r2SCAN+rVV10 gives SbS (space group P-3m1) a V/N of 25.8 A^3/atom. r2SCAN meta-GGA gives Ni$_7$PdSi$_8$ (space group P-1) a formation energy of -0.46 eV atom⁻¹. r2SCAN meta-GGA predicts that Cu$_2$GeSeS$_2$ (space group Cmc2$_1$) has a formation energy of -0.37 eV atom⁻¹. r2SCAN meta-GGA predicts that a (13-3) slab of Mg$_2$HgTe$_3$ (space group Cc) has an E$_{surf}$ of 0.30 J m-2. r2SCAN meta-GGA predicts that a (001) slab of Tm$_2$Ni$_3$In$_5$ (space group Cmc2$_1$) (non-spin-polarized) has an E$_{surf}$ of 1.21 J m-2. r2SCAN+U+rVV10 predicts that Sr₂CuTeO₆ (space group I4/m, no. 87) has a modulus of elasticity in shear of 57 GPa and a Young's modulus (Y) of 152 GPa. r2SCAN meta-GGA predicts that Pr$_3$Ta$_2$N$_6$ (space group I4/mmm) has a modulus of elasticity in shear of 92 GPa and a Young's modulus (Y) of 236 GPa. HSE06 hybrid DFT predicts that CuGa$_3$As$_2$Se$_2$ (space group P-4m2) has a computed E$_g$ (direct) of 1.04 eV. r2SCAN meta-GGA predicts that Gd2Ni8P (space group Amm2) has a crystal density of 8.98 g cm⁻³, a formation energy with respect to competing phases of 18 meV/atom, a cohesive energy of 4.91 eV atom⁻¹ and a N(E$_F$) of 0.65 per eV per atom. diffusion Monte Carlo on cohesion (with LDA's fixed nodes) predicts that SiTe (space group Cmc2$_1$) has an E$_{coh}$ (DMC) of 3.58 eV atom⁻¹. r2SCAN meta-GGA predicts that Cd$_2$GeSiP$_4$ (space group I-4) has a net magnetization of 0.00 μ_B/atom. r2SCAN meta-GGA predicts that TiGeO4 (space group Cmmm) has a bulk modulus of 241 GPa.